Crystal, Case, Theory, Remark, Result
F interstitial at the NiSi/Si interface with NiSi(212) ∥ Si(001), 1.69×10¹⁴ cm⁻², DFT (r2SCAN), another sort of site lies lower; the contact is strongly strained; a lone dopant may differ; an idealized interface; this method failed its lab check, "ΔE (interstitial in Si bulk minus main interface site) 1.56 eV; energy difference, interfacial interstitial minus principal interface site 0.00 eV; ΔE (substituting for Ni in bulk NiSi, relative to the main interface site) 2.60 eV; ΔE (interstitial in NiSi interior minus main interface site) 3.09 eV"
substitutional Bi impurity (Ge or Si site) at the Si₀.₅Ge₀.₅-on-Si(111) interface, 1.95×10¹⁴ cm⁻², hybrid DFT (HSE06), the alloy is an ordered stand-in, "energy of the substitutional solute deep inside the Si region, relative to the primary interface site 0.01 eV; relative energy when substituting for Si in the first Si atomic layer (main interface site = 0) 0.00 eV; ΔE (substituting for Ge in bulk Si₀.₅Ge₀.₅, relative to the main interface site) 0.07 eV"